Simulation summary

| Crystal | Case | Method | Remark | Result |
|---|---|---|---|---|
| bare anatase TiO2(101) slab | ordered monolayer of C6H6O (R-OH → RO* + H*, R = phenyl, H* on a surface anion) | r2SCAN+rVV10 on rev-vdW-DF2 geometries | this kind of calculation missed its lab check | molecular areal density of lowest energy per molecule (candidates 2.58, 3.45 and 5.17) 3.45 molecules/nm² |
| bare Ag(111) | ordered monolayer of the carboxylic acid C7H5F9O2 (R-COOH → RCOO* + ½ H2, R = 1H,1H,2H,2H-perfluorohexyl) | r2SCAN+rVV10 on rev-vdW-DF2 geometries | this kind of calculation missed its lab check | molecular areal density of lowest energy per molecule (candidates 2.32, 2.78 and 3.47) 2.32 molecules/nm² |
| unpassivated (110) face of rutile-structured SnO2 | ordered monolayer of the alcohol C4H10O (R-OH → RO* + H*, R = butyl, H* on a surface anion) | rev-vdW-DF2 | this kind of calculation missed its lab check; sensitive to the slab's thickness; at one density or more, protons moved, so the layer isn't quite the equation's product | molecular areal density of lowest energy per molecule (candidates 2.33, 3.11 and 4.66) 2.33 molecules/nm² |
| bare tetragonal SrTiO3(001), SrO-ended | ordered monolayer of the thiol C10H5F17S (R-SH → RS* + H*, R = 1H,1H,2H,2H-perfluorodecyl, H* on a surface anion) | rev-vdW-DF2 | this kind of calculation missed its lab check | molecular areal density of lowest energy per molecule (candidates 1.65, 2.2 and 3.3) 1.65 molecules/nm² |